When a (100) slab of MnKF3 (approximately 9 Å thick) is calculated with HSE12 (remark: not the ground state), the calculated band gap is 4.3 eV.
We ran DFT (PBEsol) on tetragonal Sn4Ir4In2Ca(001) surface (space group I-42m, no. 121) (t_film = 14.5 Å) and found that its surface energy γ is 1.6 J/m^2.
When a neutral Ge vacancy in MgRh4Zn2Ge (space group P4/mmm) (32-atom cell) is calculated with r²SCAN+D3(BJ), the N(E) within ~0.4 eV of EF is 0.458 states/eV per atom.
We ran DFT (r2SCAN) on neutral oxygen in an interstitial position (O_i) in cubic ZnNi7 (space group Fm-3m, no. 225) (calculated in a cell of 32 atoms) (remark: doubtful) and found that its net spin magnetisation per cell is 16.19 Bohr magnetons.
We ran DFT (r2SCAN) on rhombohedral Al2Ag4Mg(0001) surface (space group R-3m, no. 166) (t_film = 6.9 Å) and found that its N(E) within ~0.2 eV of EF is 0.273 states/eV per atom.
When L12 GaFe3 (space group Pm-3m, no. 221) is calculated with AM05, the N(E) within ~0.4 eV of EF is 0.684 states/eV per atom, the spin polarisation near the Fermi level is -34.60 % and the largest single-site spin moment (m_max) is 2.354 Bohr magnetons. As measured, GaFe3 (Fm-3m) has an ordered moment of 1.5 μB (for Fe, 298 K, site A).
We ran optPBE-vdW on neutral oxygen in an interstitial position (O_i) in trigonal GaFeCsF6 (space group P312, no. 149) (vs. pure elements, 27 atoms/cell) (remark: doubtful: it includes the strain energy of another functional's geometry) and found that its formation energy E_f is -1.3 eV.
We ran DFT (LDA) on monoclinic Sn4S3Se3Te2 (space group Pm, no. 6) and found that its N(E) within ~0.4 eV of EF is 0.227 states/eV per atom.
We ran DFT (r2SCAN) on nickel substituting for cobalt (Ni_Co) in CoPtO2 delafossite (25% Ni doping) and found that its unit-cell edge length a is 2.829 angstrom, its length of lattice vector c is 17.89 angstrom, its mean dopant-site bond length (CN = 6) is 1.952 angstrom and its per-atom volume change ΔV/V0 is 0.994 %.
We ran HSE12s on orthorhombic Al6Cu5Ni(010) surface (space group Cmmm, no. 65) (t_film = 12.3 Å) and found that its calculated band gap is 0.0 eV.
We ran PET-OMat-S (machine-learned potential) on monoclinic MgSbSe2I(100) surface (space group C2/m, no. 12) (t_film = 13.2 Å) and found that its surface energy γ is 0.1 J/m^2.
We ran mTASK on tetragonal NiCeSb2 (space group P4/nmm, no. 129) and found that its N(E) within ~0.2 eV of EF is 0.983 states/eV per atom.
When hexagonal Al3PdCo2Zr3 (space group P-62m, no. 189) is calculated with r²SCAN+rVV10, the calculated band gap is 0.0 eV.
We ran rev-vdW-DF2 on monoclinic SnTaS4 (space group C2/m, no. 12) and found that its ΔEf is -0.8 eV/atom.
We ran DFT (r2SCAN) on the (010) surface of Ti4CoAl3 (space group Cm) (6.0 Å film) (remark: doubtful: the cells may differ in a second way, such as a distortion that only some of them made, so their differences needn't come from the stated change) and found that its E_vac − EF is 3.9 eV.
We ran DFT (r2SCAN) on Cu2InAlS4 (space group I-42m) and found that its hole effective mass mh* harmonically averaged over directions is 0.535 m_e.